{"compound": "As3PSi2Zn2", "space_group": "No. 5", "method": "HSE06", "computed minimum direct band gap [eV]": 1.77, "computed fundamental gap including spin–orbit effects [eV]": 1.72}
{"compound": "CaZrV2O8", "space_group": "I-4m2", "system": "element: O", "method": "an NMR calculation (GIPAW in r²SCAN-L, calibrated on measured shifts)", "average ¹⁷O NMR shift δ [ppm]": 598}
{"compound": "NbO4Ru", "space_group": "No. 109", "system": "(1 1 2) facet", "method": "r2SCAN", "E_surf [J/m2]": 1.50}
{"compound": "FeN3Sr3", "space_group": "No. 176", "system": "(11-22) facet", "method": "r2SCAN", "E_surf [J/m2]": 0.88}